{"formula": "pristine TiN(100) compared to amorphous Si3N4 bearing NH2 (4.3 nm⁻²) and NH (4.3 nm⁻²)", "case": "initial uptake of tricarbonyl(2,3-dimethylbutadiene)ruthenium after the inhibitor acetic acid (100 Pa; a full layer wherever it stays), precursor gas at 10 Pa", "xc": "transition-state theory on rev-vdW-DF2//r2SCAN+rVV10 (no better than guessing on published processes)", "remark": "this method missed its lab check on sticking probabilities; first steps on ideal surfaces, not a film's selectivity; one patch of a glass that a learned potential made; the slab has a lower form; this approach missed its lab check on selectivity; uptake on Si3N4 may be too low; uptake on TiN(100) may be too low", "log10 of the uptake rate on TiN(100) over that on Si3N4 at 150 °C": -24.3, "log10 of the uptake rate on TiN(100) over that on Si3N4 at 250 °C": -19.5, "log10 of the uptake rate on TiN(100) over that on Si3N4 at 350 °C": -15.3}